formula & space group & functional & theoretical band gap E$_{g}$ [eV] \\
\hline
Na$_{3}$Re$_{4}$O$_{12}$ & Im$\bar{3}$ & r2SCAN & 0.0 \\
Rb$_{3}$Po$_{4}$O$_{12}$ & Im$\bar{3}$m & r2SCAN & 0.0 \\
AcOF & F-43m & r2SCAN & 4.8 \\
SrTi2O5 & Cmmm & HSE06 & 2.9 \\